DFT results

With HISS, we obtain for V_O filled by two H in low-density amorphous InGaZnO₄ (mass density 5.24 g/cm³) (avg. over sites) (remark: a learned potential made the glass; not checked against measurements) a lowest E_m for one H jump from metal to metal, charge 0 of 0.85 eV, a lowest single-step E_a (2 M–H → M–H + O–H, q = 0) of 1.91 eV and a minimum activation barrier for one-step recombination of two metal-bound H into H₂ at charge 0 of 1.58 eV.
Calculations on interstitial H₂ in amorphous Ga-Zn-O (Ga:Zn = 5:1) (mean across sites adjacent to voids) with r2SCAN meta-GGA (remark: a learned potential made the glass; not checked against measurements) yield a lowest one-step dissociation barrier of H₂ to M–H and O–H (charge 0) of 0.86 eV and a lowest E_m (single H₂ hop, q = 0) of 0.91 eV.
Calculations on H_i defect in amorphous In-Ga-Zn oxide, cation ratio In:Ga:Zn = 3:2:1 (averaged over 4 sites with neighbourhood 1 In + 1 Ga) with HSE06 hybrid DFT (remark: a learned potential made the glass; not checked against measurements; in r2SCAN it would probably ionise first at some sites) yield a lowest E_m for one H jump from metal to metal, charge -1 of 0.89 eV.
With HSE06 hybrid DFT, we obtain for hydrogen interstitial (H_i) in amorphous Ga-Zn oxide with Ga:Zn = 1:5 (site-averaged (n = 5), hydroxyl O bound to 1 Ga and 2 Zn) (remark: a learned potential made the glass; not checked against measurements) a lowest single-hop oxygen-to-oxygen proton migration barrier, charge +1 of 0.67 eV.